First-principles data

1. Zr$_{2}$TiPd$_{3}$ intermetallic in Imma, orthorhombic: r²SCAN unscreened plasma frequency 3.48 eV, r.m.s. Fermi speed 3.23 ×10⁵ m/s, resistivity–mean free path product (ρλ) 14.9 ×10⁻¹⁶ Ω m², smallest intraband plasma frequency 2.60 eV, ħω_p (max) 3.94 eV, product of bulk resistivity and mean free path (ρ$_{0λ}$) along the optimal axis 11.6 ×10⁻¹⁶ Ω m²
2. BaRhAsF in P4/nmm, tetragonal: r²SCAN unscreened plasma frequency 3.16 eV, r.m.s. Fermi speed 4.99 ×10⁵ m/s, resistivity–mean free path product (ρλ) 25.1 ×10⁻¹⁶ Ω m², smallest intraband plasma frequency 0.13 eV, ħω_p (max) 3.87 eV, product of bulk resistivity and mean free path (ρ$_{0λ}$) along the optimal axis 16.7 ×10⁻¹⁶ Ω m²
3. lanthanum ruthenium tin phosphide LaRu$_{2}$SnP in P4/nmm, tetragonal: r²SCAN unscreened plasma frequency 3.66 eV, r.m.s. Fermi speed 3.68 ×10⁵ m/s, resistivity–mean free path product (ρλ) 14.8 ×10⁻¹⁶ Ω m², smallest intraband plasma frequency 2.63 eV, ħω_p (max) 4.08 eV, product of bulk resistivity and mean free path (ρ$_{0λ}$) along the optimal axis 12.3 ×10⁻¹⁶ Ω m²
4. calcium magnesium scandium selenide Ca$_{2}$MgScSe$_{4}$ in P2/m, monoclinic: r²SCAN unscreened plasma frequency 2.91 eV, r.m.s. Fermi speed 4.68 ×10⁵ m/s, resistivity–mean free path product (ρλ) 28.2 ×10⁻¹⁶ Ω m², smallest intraband plasma frequency 2.63 eV, ħω_p (max) 3.34 eV, product of bulk resistivity and mean free path (ρ$_{0λ}$) along the optimal axis 22.8 ×10⁻¹⁶ Ω m²
5. UEu$_{2}$F$_{8}$ in I4/mmm: r2SCAN+U unscreened plasma frequency 0.23 eV, r.m.s. Fermi speed 0.13 ×10⁵ m/s, resistivity–mean free path product (ρλ) 133 ×10⁻¹⁶ Ω m², smallest intraband plasma frequency 0.13 eV, ħω_p (max) 0.27 eV, product of bulk resistivity and mean free path (ρ$_{0λ}$) along the optimal axis 103 ×10⁻¹⁶ Ω m²
6. ZrCoRhGa intermetallic in F-43m, cubic: r²SCAN unscreened plasma frequency 3.16 eV, r.m.s. Fermi speed 4.34 ×10⁵ m/s, resistivity–mean free path product (ρλ) 22.4 ×10⁻¹⁶ Ω m²
7. barium selenide Ba$_{6}$Se$_{5}$ in C2/m, monoclinic: r2SCAN+rVV10 unscreened plasma frequency 1.78 eV, r.m.s. Fermi speed 3.49 ×10⁵ m/s, resistivity–mean free path product (ρλ) 56.6 ×10⁻¹⁶ Ω m², smallest intraband plasma frequency 1.58 eV, ħω_p (max) 2.04 eV, product of bulk resistivity and mean free path (ρ$_{0λ}$) along the optimal axis 42.8 ×10⁻¹⁶ Ω m²
8. palladium silver arsenide Pd$_{2}$AgAs in P4/mmm, tetragonal: r²SCAN unscreened plasma frequency 5.63 eV, r.m.s. Fermi speed 7.58 ×10⁵ m/s, resistivity–mean free path product (ρλ) 12.3 ×10⁻¹⁶ Ω m², smallest intraband plasma frequency 5.06 eV, ħω_p (max) 6.62 eV, product of bulk resistivity and mean free path (ρ$_{0λ}$) along the optimal axis 9.50 ×10⁻¹⁶ Ω m²
9. Zr$_{2}$Ti intermetallic in Cmcm, orthorhombic: r²SCAN unscreened plasma frequency 3.04 eV, r.m.s. Fermi speed 2.94 ×10⁵ m/s, resistivity–mean free path product (ρλ) 17.2 ×10⁻¹⁶ Ω m², smallest intraband plasma frequency 2.31 eV, ħω_p (max) 3.39 eV, product of bulk resistivity and mean free path (ρ$_{0λ}$) along the optimal axis 13.7 ×10⁻¹⁶ Ω m²
10. Sr2GaBr in P21/m: r2SCAN+rVV10 unscreened plasma frequency 0.48 eV, r.m.s. Fermi speed 1.59 ×10⁵ m/s, resistivity–mean free path product (ρλ) 381 ×10⁻¹⁶ Ω m², smallest intraband plasma frequency 0.38 eV, ħω_p (max) 0.55 eV, product of bulk resistivity and mean free path (ρ$_{0λ}$) along the optimal axis 321 ×10⁻¹⁶ Ω m²
11. niobium oxide Nb$_{3}$O in R-3c, rhombohedral: r²SCAN unscreened plasma frequency 3.45 eV, r.m.s. Fermi speed 3.30 ×10⁵ m/s, resistivity–mean free path product (ρλ) 14.5 ×10⁻¹⁶ Ω m², smallest intraband plasma frequency 2.95 eV, ħω_p (max) 3.67 eV, product of bulk resistivity and mean free path (ρ$_{0λ}$) along the optimal axis 12.9 ×10⁻¹⁶ Ω m²
12. Y$_{2}$Ni$_{9}$Al intermetallic in Cmmm, orthorhombic: r²SCAN unscreened plasma frequency 3.33 eV, r.m.s. Fermi speed 2.87 ×10⁵ m/s, resistivity–mean free path product (ρλ) 14.3 ×10⁻¹⁶ Ω m², smallest intraband plasma frequency 3.03 eV, ħω_p (max) 3.54 eV, product of bulk resistivity and mean free path (ρ$_{0λ}$) along the optimal axis 13.4 ×10⁻¹⁶ Ω m²